Calculated properties

monoclinic Sn2Zn2GeO8(100) surface (space group No. 12), 5.2 Å film
functional: HSE06@PBE
ionization potential: 8.4 eV

monoclinic ZnHgS2(010) surface (space group No. 8), 9.8 Å film
functional: DFT (r2SCAN)
ionization potential: 6.0 eV

marrite (PbAgAsS3), (001)-oriented surface, 7.2 Å film
functional: HSE12
ionization potential: 5.7 eV

monoclinic TaGaO4(110) surface (space group No. 12), 7.2 Å film
functional: DFT (PBEsol)
ionization potential: 7.1 eV

orthorhombic AgCs3F4(100) surface (space group No. 71), 6.0 Å film
functional: DFT (r2SCAN)
ionization potential: 2.9 eV

hexagonal SrHOI(11-20) surface (space group No. 186), 4.2 Å film
functional: DFT (PBEsol)
ionization potential: 6.0 eV

KO3I (space group P21/m), (100) surface, 8.3 Å film
functional: WC
ionization potential: 6.3 eV

W2Mo3S5Se5 (space group Cm), sheet, 1 layer
functional: vdW-DF2
remark: doubtful
ionization potential: 6.0 eV

orthorhombic CoAsO4(110) surface (space group No. 74), 8.0 Å film
functional: DFT (r2SCAN)
ionization potential: 6.6 eV

monoclinic Al2GaN3(100) surface (space group No. 12), 12.3 Å film
functional: DFT (r2SCAN)
ionization potential: 4.8 eV

monoclinic CuBaBSe3(001) surface (space group No. 12), 14.1 Å film
functional: SCAN+rVV10
ionization potential: 4.5 eV

monoclinic Ta2BaO6(010) surface (space group No. 12), 7.8 Å film
functional: r²SCAN+D3(BJ)-ATM
ionization potential: 6.4 eV